Calculated properties

Calculations on the product complex of the gas-phase protolysis RuOF4 + (CH3)3CNH2 → RuO((CH3)3CNH)F3 + HF (spin singlet) with ωB97X-D3(BJ) yield a Ru-F distance (bond that the reaction breaks) of 3.77 Å, a Ru-F Mayer bond order (bond that the reaction breaks) of 0.00, a H-N distance (bond that the reaction breaks) of 2.76 Å, a H-N Mayer bond order (bond that the reaction breaks) of 0.00, a Ru-N distance (bond that the reaction forms) of 1.80 Å and a Ru-N Mayer bond order (bond that the reaction forms) of 1.29. Calculations on the gas-phase protonolysis TS for RuF5 + HI → RuF4I + HF (2S+1 = 4) with ωB97X-D3(BJ) yield a Ru-F distance (breaking bond) of 1.96 Å, a Ru-F Mayer bond order (breaking bond) of 0.59, a H-I distance (breaking bond) of 1.74 Å, a H-I Mayer bond order (breaking bond) of 0.69, a Ru-I distance (forming bond) of 2.73 Å and a Ru-I Mayer bond order (forming bond) of 0.77.